PbB2O4 (No. 14) | r²SCAN | elastic shear modulus: 54 GPa | elastic modulus (E): 139 GPa
Ag3As2O6 (P63/mcm) | r²SCAN | elastic shear modulus: 34 GPa | elastic modulus (E): 92 GPa
Hf5C3Bi2 (No. 139) | r²SCAN | elastic shear modulus: 40 GPa | elastic modulus (E): 98 GPa
Zn3CuZr5 (No. 107) | r²SCAN | elastic shear modulus: 46 GPa | elastic modulus (E): 122 GPa